Simulation summary

crystal; symmetry; system; functional; result; measured
AuCuSn2; R-3; -; DFT (PBEsol); bulk modulus B_0 92 GPa; -
V2AlC; R3m; (11-20) surface, 4.3 Å film; DFT (r2SCAN); calculated electronic band gap 0.00 eV; bulk V2AlC (MAX phase, P63/mmc): band gap 0 eV (a metal, no gap)